Calculated properties

[r²SCAN] ReNF (space group P21/c, #14): ρ_calc = 10.05 g/cc, cohesive energy per atom = 5.37 eV/atom, density of states at the Fermi level = 0.22 per eV per atom
[HSE06] BaZnO2 (space group P63/mmc, #194): computed lowest direct bandgap = 4.36 eV
[r2SCAN+rVV10] NaCaBi (space group P-62m, #189): atomic volume = 30.0 Å3/atom
[PBE] Eu4MnS5 (space group I4/m, #87): ρ_calc = 5.81 g/cc, energy above the convex hull of competing phases = 66 meV/atom, cohesive energy per atom = 4.50 eV/atom, density of states at the Fermi level = 0.40 per eV per atom
[PBE linear response] Rh2MnPb (space group Fm-3m, #225), transition: Curie: linear-response Curie–Weiss temperature ΘCW = 458 K, energy width of the spin-wave dispersion from a linear-response (LR) calculation = 57 meV, spin wave stiffness coefficient calculated by the linear-response method = 289 meV Å²; vs experiment: Curie-Weiss temperature = 348 K (L2_1)
[r2SCAN+rVV10] BeCN2 (space group R3m, #160) (remark: without LO-TO splitting): highest-frequency Γ mode without LO–TO splitting = 2325 1/cm
[PBE] CaNi3 (space group R-3m): total magnetic moment per atom = 0.21 μ_B/atom
[r²SCAN] Li3Mn2SnAs (space group Imma, #74): atomic volume = 17.9 Å3/atom
[r²SCAN] CaFe2B2 (space group I4/mmm): enthalpy of formation = -0.16 eV/atom
[r²SCAN] NaCuNiF6 (space group R3, #146): ρ_calc = 4.04 g/cc, cohesive energy per atom = 3.86 eV/atom
[r2SCAN+U] FeOF (space group P42/m): total magnetic moment per atom = 0.00 μ_B/atom
[r²SCAN] YMn4Cu4Al4 (space group I4/mmm, #139): largest atomic magnetic moment = 3.44 μB, energy of the lowest non-ferromagnetic order relative to the ferromagnetic state = -246.4 meV per magnetic atom
[r²SCAN] La2Bi (space group I4/mmm, #139): enthalpy of formation = -0.92 eV/atom
[r²SCAN] Sr2MgIrO6 (space group I4/m, #87): enthalpy of formation = -2.32 eV/atom
[r²SCAN] Lu3NS3 (space group R3c, #161): atomic volume = 19.1 Å3/atom
[r²SCAN] BaCaMn2O6 (space group P31c): atomic volume = 12.0 Å3/atom